First-principles data

Formula, Case, Method, Remark, Energy of the overall reaction per atom removed [eV]
β-ZrF4(100) with one added ZrF4 unit, "reaction Zr* + 4 F* + 2 C2H6(g) → ZrF2(C2H5)2(g) + 2 HF(g) at the added Zr atom (originally bonded to 6 F), 1.54 nm² supercell", rev-vdW-DF2//r²SCAN+rVV10, r2SCAN+rVV10 missed its lab check on which materials etch, 6.24